Simulation summary

| Compound | System | Theory | Remark | ¹¹⁵In NQCC (C_Q) [MHz] |
|---|---|---|---|---|
| amorphous In-Ga-Zn oxide (In:Ga:Zn = 2:1:1) | In atom (bonded to 5 O; to 6 O without the defect; 2.43 Å from the defect) at an O vacancy holding two H (charge +2; as one H on metal and a hydroxyl; the missing O was bonded to 4 In; nearest metals In at 2.0 Å, In at 2.3 Å, In at 2.4 Å, In at 2.7 Å and In at 3.6 Å) | LAK on r2SCAN geometries | such values missed their lab check, which had only other elements; a learned potential made the glass | 347 |